First-principles data

zirconium disulfide, isolated sheet, parallel bilayer, S-on-S stacking; PBE+D3(BJ); computed band gap 0.99 eV
Zr2SiGeO8 (I-4, tetragonal); DFT-PBE (remark: doubtful); CBM effective mass 1.56 m_e
AlCNi3 (Pm-3m); DFT-PBEsol; atomic volume 10.4 Å³/atom
ordered Al0.5Ga0.5N (P-4m2, tetragonal), 2:2 superlattice; DFT-r2SCAN; m_h* (harmonic average over directions) 0.563 m_e
YScAlN3 (P2/c, monoclinic), 2:2 superlattice; DFT-PBEsol (remark: doubtful: the gap is so narrow that the bands may be inverted); m_h* (harmonic average over directions) 0.396 m_e
NbMoSe2S2 (P3m1, trigonal), 4:4 superlattice; TPSS; computed band gap 0.00 eV
GeBrI, isolated sheet, 2L, θ = 180°, I atop I; DFT-PBE; computed minimum direct band gap 2.242 eV
AgSn (R-3m, rhombohedral); DFT-r2SCAN; atomic volume 21.8 Å³/atom